Calculated properties

With HSE06 + spin-orbit coupling, we obtain for the In0.3125Ga0.6875P–In0.5Al0.5As0.125P0.875 heterointerface, (001) orientation, at the in-plane lattice constant of GaAs an electron barrier from the first layer into the second of -0.030 eV, a hole barrier from the first layer into the second of 0.226 eV, a computed first layer's gap of 1.960 eV and a computed second layer's gap of 2.156 eV.
With r2SCAN+rVV10, we obtain for WSSe monolayer (Se side down)/PtTe a unrelaxed work of separation of 0.328 J/m², a spacing of 3.506 Å, a work function of the contact of 4.774 eV and a change of vacuum level on adding the sheet of 0.657 eV.
With r2SCAN+rVV10, we obtain for CdZnTe2(112) [zincblende (110)] on Gd2O3(110) a work of separation of 0.59 J/m², a shortest distance across of 1.97 Å and an interface dipole of 1.81 eV.
Calculations on a film of Cs(100) on BaZrO3(100) with r2SCAN+rVV10 with HSE06 band edges (remark: this method failed a lab check: a barrier's change between two metals on one substrate) yield an electron barrier of 0.10 eV and a hole barrier of 4.57 eV.
With r2SCAN+rVV10 with HSE06 band edges, we obtain for BaSi2O5(100) deposited on cubic ZnS(111)A a valence offset (film less substrate) of -1.62 eV and a conduction offset (film less substrate) of 1.65 eV.
With r2SCAN with HSE06 band edges, we obtain for GaN(000-1) covered by RhO2 (remark: this method failed its lab check) an electron barrier of 1.74 eV and a hole barrier of 1.42 eV.
Calculations on a Rh(111)/SnO2(100) (rutile type) stack with r2SCAN+rVV10 with HSE06 band edges (remark: the interface didn't stay intact) yield an electron barrier of 0.34 eV.
Calculations on ZnO(000-1) covered by Ag with r²SCAN yield an interface energy of 1.11 J/m².
Calculations on Si replacing Al or In at the interface of In0.5Al0.5As grown on InP(001) (areal density 1.43 × 10¹⁴ cm⁻²) with r²SCAN yield an energy relative to the main interface site (in place of In, in the interior of InP) of 0.06 eV, an energy relative to the main interface site (in place of In, in the seventh atomic layer of InP) of 0.05 eV, an energy relative to the main interface site (in place of In, in the third atomic layer of InP) of 0.00 eV, an energy relative to the main interface site (in place of In, in the first atomic layer of InP) of 0.10 eV, an energy relative to the main interface site (in place of Al, in the interior of In0.5Al0.5As) of 0.34 eV and an energy relative to the main interface site (in place of In, in the interior of In0.5Al0.5As) of 0.27 eV.
With r2SCAN+rVV10, we obtain for ZnTe(110) deposited on CuInSe2(110) a valence offset (film less substrate) of -0.20 eV.
With r²SCAN, we obtain for Mo2C on InGaP2(001) an interface energy of 1.41 J/m².
Calculations on MnAs(10-11) on SiO2(001) (P41212) with r2SCAN+rVV10 yield a shortest distance across of 1.86 Å and an interface dipole of -3.33 eV.
Calculations on a film of VH2(111) on CdAs2(100) with r2SCAN+rVV10 with HSE06 band edges (remark: this method failed a lab check: a barrier's change between two metals on one substrate) yield an electron barrier of 0.19 eV and a hole barrier of 0.71 eV.
With r2SCAN+rVV10 with HSE06 band edges, we obtain for ZrSe3 monolayer/Zr(10-10) (remark: the sheet didn't stay whole; this method failed a lab check: a barrier's change between two contacts, against spectra) an electron barrier of 0.115 eV and a hole barrier of 1.109 eV.
Calculations on N-terminated diamond(001) covered by Hf2Pd with r²SCAN yield an interface energy of 0.59 J/m².
Calculations on Hf in place of Ge or Si at the interface of SiO2 on Si0.75Ge0.25(001) (1.66×10¹⁴ per cm²) with r²SCAN (remark: a lone dopant may differ; an idealized interface; this method failed its lab check) yield a segregation energy (from the interior of Si0.75Ge0.25) of -3.55 eV and a potential step from the dopant (rise of SiO2's bands against Si0.75Ge0.25's) of -0.03 eV.
With r²SCAN, we obtain for Au2Ga on Cd2SeTe(001) an interface energy of 0.52 J/m².
With r²SCAN, we obtain for As-doped Ti5Si3(10-11)/Si(001) interface (As on Si site) (areal density 0.56 × 10¹⁴ cm⁻²) (remark: another sort of site lies lower; the contact is strongly strained; an idealized interface; this method failed its lab check) a segregation energy (from the interior of Si) of -1.12 eV and a segregation energy (from the interior of Ti5Si3) of 0.03 eV.
Calculations on the CaZr0.75Ti0.25O3–YScO3 heterointerface, (001) orientation, at the in-plane lattice constant of SrTiO3 with a dielectric-dependent hybrid + spin-orbit coupling yield a hole barrier from the first layer into the second of -0.286 eV, a computed first layer's gap of 5.051 eV and a computed second layer's gap of 6.835 eV.
Calculations on Si(001) covered by Gd3Si5, with interfacial Y with r²SCAN yield an interface energy of 0.62 J/m².
With r2SCAN+rVV10, we obtain for CoGe2(201) on rhombohedral LaAlO3(10-14) a shortest distance across of 1.94 Å and an interface dipole of 0.87 eV.
With r2SCAN with hybrid band edges, we obtain for amorphous Sc0.6Y0.4O1.5 on GaN (remark: a learned potential made the glass) a hole barrier of 1.162 eV.
Calculations on BP(001) covered by C49-TiSi2 with r²SCAN yield an interface energy of 1.20 J/m².
With r2SCAN with HSE06 band edges, we obtain for amorphous HfSiO4 with a largely disordered BaPt overlayer, interfacial oxygen 4.5 nm⁻² (remark: a learned potential made the glass; doubtful) a hole barrier of 5.003 eV.
Experimentally, Pd on GaN has a Schottky barrier for electrons of 0.9 eV (film, Si-doped, MBE, ex situ contact, ideality factor 1.9) and a Schottky barrier for holes of 1.5 eV (p-type, chemically cleaned, air-exposed, SXPS). Calculations on GaN(0001) covered by Pd with r2SCAN with HSE06 band edges (remark: this method failed its lab check) yield an electron barrier of 1.46 eV and a hole barrier of 1.69 eV.
Calculations on a Ni(001)/Nb2O5(111) (B-type pentoxide type) stack with r2SCAN+rVV10 with HSE06 band edges yield an electron barrier of 0.50 eV.
Calculations on Fm-3m Cu(100) on P63/mmc MoTe2(0001) with r2SCAN+rVV10 yield a shortest distance across of 2.61 Å and an interface dipole of 0.32 eV.
With r2SCAN+rVV10 with dielectric-dependent hybrid r2SCAN band edges, we obtain for CdSnAs2(101) deposited on CdSnP2(101), lattice match 3 (remark: not checked against measurements) a valence offset (film less substrate) of 0.44 eV and a conduction offset (film less substrate) of -0.66 eV.
Calculations on perovskite CaSnO3(010) deposited on HoN(100) with r2SCAN+rVV10 with HSE06 band edges (remark: 4f levels left out) yield a valence offset (film less substrate) of -2.16 eV and a conduction offset (film less substrate) of 1.22 eV.
Calculations on Pm-3m NdCd(100) on F-43m InP(100) with r2SCAN+rVV10 with HSE06 band edges (remark: this method failed a lab check: a barrier's change between two metals on one substrate; 4f levels left out) yield an electron barrier of 0.26 eV and a hole barrier of 1.12 eV.
Calculations on Y4C5(110) on VNi3(001) with r2SCAN+rVV10 yield a work of separation of 3.26 J/m², a shortest distance across of 1.96 Å and a contact potential of -1.09 eV.
With r²SCAN, we obtain for InGaP2 (indium gallium phosphide) in P-4m2 (remark: a coarse k-mesh leaves it low) an electronic permittivity of 9.3.